Calculated properties

1. ordered Ge0.125Si0.875 (R-3m), arsenic at the germanium position, under +0.8% of biaxial strain in the (0001) plane ({111} on the underlying cubic axes), 25% As: HSE electronic density of states near the Fermi level (within about 0.4 eV) 0.363 states/eV per atom
2. Sc3Au2Cu (P4/mmm): SevenNet-0 (machine-learned potential) Hill shear modulus 14.85 GPa, VRH-averaged elastic modulus E 42.38 GPa, elastic stiffness coefficient c11 110.7 GPa, elastic stiffness coefficient c12 94.86 GPa, elastic stiffness coefficient c13 89.99 GPa, elastic stiffness coefficient c33 104.8 GPa